[DFT-PBEsol] Mo (#229), Br randomly substituted for Mo, 3.0 per 100 lattice sites: typical Br–Br NN distance = 5.26 Å, typical distance d(Br–Mo) to the closest Mo atom = 2.67 Å, typical Mo–Mo NN distance = 2.68 Å